Calculated properties

Sn2Ge2SSe7 (P1, no. 1) / r2SCAN+D3(BJ) / unit-cell parameter a: 3.691 Å / lattice parameter b: 6.403 Å / lattice constant c: 12.85 Å
Li2B2Se3S (C2) / PBEsol+SOC (remark: doubtful: it includes the strain energy of another functional's geometry) / excess enthalpy over a mechanical mixture of I-42d LiBSe2 and I-42d LiBS2: 1.353 meV per atom
CsHSe, (100) slab, about 10 Å thick (on the ordered crystal's own axes), with Tl for the outermost Cs / DFT-HSE06 / VBM depth below vacuum: 5.25 eV
Li2InGaS4 (I-4, no. 82), lead on the gallium site, 1 in 4 / MS0 (remark: doubtful: the moment doesn't fit the electron count, so bands are partly filled on this k-mesh) / calculated maximum gap around the Fermi energy: 1.103 eV / calculated HOMO-LUMO gap: 0.000 eV
InGa6AlN8 (P-4m2, no. 115), neutral indium antisite on the gallium site (site 1 of 2), 32-atom cell, from the pure elements / DFT-r2SCAN / formation energy: 1.46 eV
Mg2Cd2STe3(010) surface (Cm, no. 8), 4.4 Å film / DFT-r2SCAN / VBM depth below vacuum: 6.08 eV
CdHgZnSe3 (P1, no. 1), neutral vacant zinc site (site 1 of 2), 24-atom cell, from the pure elements / SevenNet-0 (machine-learned potential) / formation energy: 2.16 eV
V2CoNiSi2 (R-3m, no. 166), neutral vanadium antisite on the nickel site, 24-atom cell, from the pure elements / MACE-MPA-0 (machine-learned potential) (remark: doubtful: it relaxed to a cell whose proportions differ from the given one's by over 8%) / formation energy: 0.84 eV
InSb2Te4 (R-3m, no. 166), nanosheet, 2 layers / rev-vdW-DF2 (remark: doubtful: two programs disagree under rev-vdW-DF2) / cleaving energy: 0.43 J/m2
Cu2ZnSiSe4 (Fmm2, no. 42) / DFT-r2SCAN / onset of the high-absorption region (α ≥ 10/μm): 2.061 eV / reflectivity R(λ = 589 nm): 28.46 % / 589 nm refractive index: 3.201 / k (589 nm): 0.501 / 193 nm refractive index: 2.367 / k (193 nm): 1.780
tetragonal YSi2(110) surface, 8.3 Å film / r2SCAN+SOC / work function Φ: 3.85 eV [observed: YSi2 (phase not stated): work function 3.26 eV]
Y8SiBi3Te4 (R-3m), neutral Te vacancy (site 1 of 2), 32-atom cell, from the pure elements / DFT-HSE06 (remark: doubtful: it includes the strain energy of another functional's geometry) / formation energy: 4.20 eV
Hf2ZrCo3 (P4/mmm, no. 123), iridium on the cobalt site (14-fold site), 1 in 12 / DFT-r2SCAN / DOS within ~0.4 eV of EF: 0.499 states/eV per atom / spin polarisation of the electronic states near the Fermi level: 62.19 % / total magnetic moment per cell: 11.51 μB / maximum local spin moment: 1.514 μB
Mg3V2O8 (Cmce), H substituting for O (site 1 of 3), 1 in 16 / DFT-r2SCAN / unit-cell parameter a: 6.071 Å / lattice parameter b: 11.49 Å / lattice constant c: 8.255 Å / mean separation between the doped site and its nearest neighbour (NN): 1.872 Å / per-atom volume change ΔV/V0: 0.711 %
HfTe5 (Cm, no. 8), nanosheet, 3 layers / DFT (LDA) / DOS within ~0.2 eV of EF: 0.046 states/eV per atom
vacancy-ordered double perovskite Cs2TeBr6, oxygen on the bromine site, 1 in 24 / DFT-r2SCAN / unit-cell parameter a: 11.01 Å / mean separation between the doped site and its nearest neighbour (NN): 1.808 Å / per-atom volume change ΔV/V0: -1.685 %
6R-TaS2 (R3m, no. 160), nickel on the tantalum site (site 2 of 2), 1 in 8 / vdW-DF-cx (remark: doubtful: it includes the strain energy of another functional's geometry) / ΔE_sub: 3.13 eV
KNaPdSe2 (Cmc21), (110) surface, 10.7 Å film / HISS / calculated band gap Eg: 0.33 eV
CsRbO(11-20) surface (R3m, no. 160), 6.2 Å film / DFT (LDA) / EA: 2.05 eV
V3MnRe2Co3Pt3 (P-1, no. 2) / DFT-r2SCAN (remark: doubtful) / mean interatomic distance between rhenium and its 12 nearest neighbouring atoms: 2.660 Å
Sc3ZnN(110) surface (Cmcm, no. 63), 9.4 Å film / DFT-r2SCAN / work function Φ: 3.02 eV
BaTeSe2 (C2/c), (001) surface, 3.6 Å film / DFT-PBEsol / VBM depth below vacuum: 4.56 eV
BeZnTe2 (P3m1), Ga substituting for Zn, 1 in 9 / DFT-r2SCAN / unit-cell parameter a: 4.157 Å / lattice constant c: 6.905 Å / doped-site bond distance d_avg, averaged over the 4 nearest neighbours: 2.720 Å / per-atom volume change ΔV/V0: 0.907 %
TiVO4 (C2221), (110) surface, 13.8 Å film / DFT-r2SCAN / VBM depth below vacuum: 5.38 eV
V3Cr3Mn2 (Pmmm, no. 47), cobalt on the chromium site (next to 2 Cr and 6 V), 1 in 12 / SOGGA (remark: doubtful: the result may owe much to the strain of another method's geometry) / DOS within ~0.4 eV of EF: 0.773 states/eV per atom / spin polarisation of the electronic states near the Fermi level: -11.67 % / total magnetic moment per cell: 3.261 μB / maximum local spin moment: 1.128 μB
hexagonal perovskite Ba5Ta4O15, hafnium on the tantalum site (3-fold site), 1 in 4 / optB86b-vdW / total magnetic moment per cell: 1.001 μB / maximum local spin moment: 0.250 μB
Fe4CoSb4 (I4/m, no. 87) / SevenNet-l3i5 (machine-learned potential) / bulk modulus B0: 72 GPa
CsRbLiCdF6 (F-43m, no. 216) / DFT (LDA) / DOS within ~0.4 eV of EF: 0.760 states/eV per atom
LaTiPt2Zn (I-4m2, no. 119) / DFT-PBEsol / volume per atom: 19.3 A^3/atom
BaSn3S4 (Pm) / DFT-HSE06 / calculated maximum gap around the Fermi energy: 1.311 eV / calculated HOMO-LUMO gap: 1.311 eV
LaCuS2 (P2_1/c, no. 14), arsenic on the sulfur site (3-fold site), 1 in 16 / MACE-MPA-0+D3(BJ) (machine-learned potential) / ΔE_sub: 1.68 eV
MgCd3HgSeTe4 (P1, no. 1) / DFT-PBEsol / polycrystalline longitudinal elastic wave velocity vl: 3.224 km s⁻¹ / aggregate shear-wave velocity VS: 1.539 km s⁻¹ / Debye temperature (elastic): 161.1 K